[DFT (r2SCAN)] La2Ni3Ru [R-3m]: modulus of rigidity = 26.5 GPa, modulus of elasticity in tension = 74.2 GPa, Poisson's coefficient ν = 0.40, density = 9.16 g/cm^3, bulk modulus under hydrostatic loading = 122 GPa, AU = 0.69
[DFT (r2SCAN)] MgHf2Rh2 [P4/mbm]: ħω_p (intraband, unscreened) = 3.90 eV, lowest of the three principal unscreened plasma energies = 3.28 eV, position of the lowest plasmon resonance = 12.98 eV, opaque-surface solar absorptance α_sol = 45 %, T_vis of a 10 nm film = 29 %, width of the hyperbolic region = 0.00 eV
[DFT (r2SCAN)] Nb2CrMn5B2 [P4/mbm]: net spin moment = 0.59 μB/atom
[r2SCAN+rVV10] ordered Cs0.25K0.5Li0.25Cl [Cmcm]: conduction-band effective mass along c = 0.45 m_e, electron effective mass along a = 0.45 m_e, effective electron mass in the b direction = 0.47 m_e